We ran r2SCAN meta-GGA on F_O–Lu_Hf in monoclinic HfO₂ (space group No. 14) (O site with 3 Hf ligands, mean bond length 2.08 Å, net spin moment 0 μB when the charge is 0 and 1 μB when it is -1) (remark: depends on the cell's size; one charge would lose its carrier to a band; such energies were too low in their lab check) and found that its vertical defect-to-conduction-band transition energy, initial charge -1 is 0.61 eV.
We ran HISS on the point defect Sr_Hf in ordered Hf₀.₅Zr₀.₅O₂ (space group No. 7) (M_tot = 1 μ_B at q = +1, M_tot = 0 μ_B at q = 0) (remark: the same atoms are lower as another defect; the host also self-traps holes; such values missed their lab check) and found that its vertical photoionisation energy for hole release from charge state +1 is 2.74 eV.
When Al_Ga–V_O in monoclinic Ga₂O₃ (O site with 3 Ga neighbours at a mean 1.91 Å and Ga site with 6 O neighbours at a mean 2.00 Å, magnetic moment 1 μ_B at q = +1 and 0 μ_B at q = 0, metastable configuration at q = 0) is calculated with r2SCAN meta-GGA (remark: one charge is never the lowest (negative U); the pair isn't bound at some charges; such energies were too low in their lab check), the vertical defect-to-conduction-band transition energy, initial charge 0 is 2.67 eV.